Hf₃N₂ (R3m), (0001) plane strained biaxially by +1.5%, remaining dimensions unchanged by DFT (PBE) -> nearest-neighbor distance averaged over all atoms 2.266 Å, shortest Hf–neighbor distance in the first coordination shell 2.247 Å, longest Hf bond length in the first coordination shell 2.343 Å
Nb₃TaAs₂P₂ (Cm), +1.6% [100] uniaxial strain, lateral dimensions fixed by DFT (PBE) -> nearest-neighbor distance averaged over all atoms 2.574 Å, shortest Nb–neighbor distance in the first coordination shell 2.550 Å, longest Nb bond length in the first coordination shell 2.654 Å